Formula  Space group  Method  Remark  Result  experimental value
Fe1 Ga8 Tb2  P4/mmm  DFT (r2SCAN)  4f moments left out  largest atomic moment 2.06 μB; magnetisation 0.00 T; size of the spin polarisation at Fermi level 0.00 %; lead of parallel spins over the best other order -171 meV per magnetic atom  -
O3 Si1 W1  Pmma  r²SCAN+U  -  largest atomic moment 1.69 μB; magnetisation 0.00 T; lead of parallel spins over the best other order -595.9 meV per magnetic atom  -
B2 Co1 Mg1 O5  P-1  r²SCAN+U  -  largest atomic moment 2.58 μB; magnetisation 0.00 T; lead of parallel spins over the best other order -1.1 meV per magnetic atom  -
Bi1 Mo1 O5 Sm1  P4/mmm  r²SCAN+rVV10  4f moments left out  largest atomic moment 0.90 μB; magnetisation 0.00 T; lead of parallel spins over the best other order -10 meV per magnetic atom  -
Ir1 O6 Os2  P4$_{2}$/mnm  DFT (r2SCAN)  the magnetic order is undecided  largest atomic moment 0.29 μB; magnetisation 0.00 T; size of the spin polarisation at Fermi level 0.00 %; lead of parallel spins over the best other order -4 meV per magnetic atom  -
InTi2RuO5  Cmcm  r²SCAN+U  -  largest atomic moment 0.38 μB; magnetisation 0.01 T; size of the spin polarisation at Fermi level 45 %; lead of parallel spins over the best other order -6 meV per magnetic atom  -
Co2 Fe1 Mg1  R3m  DFT (r2SCAN)  -  largest atomic moment 2.76 μB; magnetisation 1.29 T; size of the spin polarisation at Fermi level 56 %; lead of parallel spins over the best other order 43 meV per magnetic atom  -
Ba1 O24 Sr7 Tc4 Ti4  P4/mmm  DFT (r2SCAN)  -  largest atomic moment 1.43 μB; magnetisation 0.00 T; lead of parallel spins over the best other order -405 meV per magnetic atom  -
Fe1 Ga1 Ni1 O5 Zn1  P3m1  r²SCAN+U  -  largest atomic moment 3.98 μB; magnetisation 0.00 T; lead of parallel spins over the best other order -46 meV per magnetic atom  -
F1 Ga2 H1 Mg2 Mn1 O19 P4 V3  Pm  r²SCAN+U  -  largest atomic moment 3.92 μB; magnetisation 0.00 T; lead of parallel spins over the best other order -85 meV per magnetic atom  -
As1 Co1 Sc1 Te1  P3m1  DFT (r2SCAN)  -  largest atomic moment 1.95 μB; magnetisation 0.00 T; size of the spin polarisation at Fermi level 0.00 %; lead of parallel spins over the best other order -40 meV per magnetic atom  -
C3 Cr1 Mn4  Cmcm  DFT-PBEsol  the magnetic order is undecided  largest atomic moment 0.76 μB; magnetisation 0.00 T; size of the spin polarisation at Fermi level 0.00 %; lead of parallel spins over the best other order -3 meV per magnetic atom  -
SrCa4Si2  Cm  DFT (r2SCAN)  the magnetic order is undecided  largest atomic moment 0.06 μB; magnetisation 0.01 T; size of the spin polarisation at Fermi level 14 %  -
AuInMoS4  Pca21  r²SCAN+rVV10  -  largest atomic moment 1.27 μB; magnetisation 0.00 T; size of the spin polarisation at Fermi level 0.00 %; lead of parallel spins over the best other order -45 meV per magnetic atom  -
Mn$_{2}$SiO$_{4}$ (dimanganese silicate)  Fddd  r²SCAN+U+rVV10  -  largest atomic moment 4.14 μB; magnetisation 0.00 T; lead of parallel spins over the best other order -40.1 meV per magnetic atom  Mn2SiO4 (tephroite, Pnma): ordered moment 2.56 μB (single crystal, for Mn, 20 K, M1 site, antiferromagnetic component, in applied magnetic field, polarized neutron diffraction)
Mn1 O6 Re2  P-31m  DFT (r2SCAN)  -  largest atomic moment 2.50 μB; magnetisation 0.00 T; size of the spin polarisation at Fermi level 0.00 %; lead of parallel spins over the best other order -21.2 meV per magnetic atom  -
C2 Cr2 P1 Ta1  P6$_{3}$/mmc  DFT (r2SCAN)  -  largest atomic moment 2.00 μB; magnetisation 0.72 T; size of the spin polarisation at Fermi level 62 %; lead of parallel spins over the best other order 28.8 meV per magnetic atom  -
K1 O18 Ru3 Sr5 Ta2  R3  DFT (r2SCAN)  -  largest atomic moment 1.46 μB; magnetisation 0.00 T; lead of parallel spins over the best other order -54.3 meV per magnetic atom  -
Cl24 Ni3 Ti5  P-31m  r²SCAN+U+rVV10  the magnetic order is undecided  largest atomic moment 1.64 μB; magnetisation 0.03 T  -
Mn3 N2 Ni3  C2  DFT (r2SCAN)  -  largest atomic moment 3.05 μB; magnetisation 0.00 T; size of the spin polarisation at Fermi level 0.00 %; lead of parallel spins over the best other order -67 meV per magnetic atom  -
Mn1 N2 Sr1  P-1  DFT (r2SCAN)  -  largest atomic moment 1.29 μB; magnetisation 0.00 T; lead of parallel spins over the best other order -168 meV per magnetic atom  -
Ag1 Fe1 Hf1 Ni1 O5  Pmn2$_{1}$  r²SCAN+U  -  largest atomic moment 3.74 μB; magnetisation 0.00 T; lead of parallel spins over the best other order -148.2 meV per magnetic atom  -
AgCo2O4  Imma  r²SCAN+U  -  largest atomic moment 0.32 μB; magnetisation 0.16 T; size of the spin polarisation at Fermi level 81 %; lead of parallel spins over the best other order 37 meV per magnetic atom  -
ZnNbN  P3m1  DFT (r2SCAN)  the magnetic order is undecided  largest atomic moment 0.08 μB; magnetisation 0.00 T; size of the spin polarisation at Fermi level 13 %; lead of parallel spins over the best other order 0.0 meV per magnetic atom  -
Nb1 S5 Y2  P1  r²SCAN+rVV10  -  largest atomic moment 1.17 μB; size of the spin polarisation at Fermi level 0.00 %; lead of parallel spins over the best other order -8 meV per magnetic atom  -
Fe6 La12 Sb1  Im-3  DFT (r2SCAN)  the magnetic order is undecided  largest atomic moment 2.32 μB; magnetisation 0.00 T; size of the spin polarisation at Fermi level 0.00 %; lead of parallel spins over the best other order -19 meV per magnetic atom  -
Hf1 Mn1 N2  Pna2$_{1}$  DFT (r2SCAN)  -  largest atomic moment 3.80 μB; magnetisation 0.00 T; lead of parallel spins over the best other order -180 meV per magnetic atom  -
Ag4 O5 Ru1  P4/mbm  hybrid DFT (HSE06)  -  largest atomic moment 1.25 μB; magnetisation 0.02 T; lead of parallel spins over the best other order -285 meV per magnetic atom  -
Cu1 O4 Y2  I4/mmm  DFT (r2SCAN)  -  largest atomic moment 0.48 μB; magnetisation 0.00 T; lead of parallel spins over the best other order -48.5 meV per magnetic atom  -
Co1 O4 Pd1  P2/c  r²SCAN+U  -  largest atomic moment 0.24 μB; magnetisation 0.21 T; size of the spin polarisation at Fermi level 100 %; lead of parallel spins over the best other order 11.8 meV per magnetic atom  -
Ag1 Al1 V2  P4/nmm  DFT (r2SCAN)  -  largest atomic moment 1.93 μB; magnetisation 0.00 T; size of the spin polarisation at Fermi level 0.00 %; lead of parallel spins over the best other order -251 meV per magnetic atom  -
Co1 O6 Pd2 Zr1  P2/m  r²SCAN+U  the magnetic order is undecided  largest atomic moment 2.57 μB; magnetisation 0.30 T; size of the spin polarisation at Fermi level 52 %; lead of parallel spins over the best other order 0.0 meV per magnetic atom  -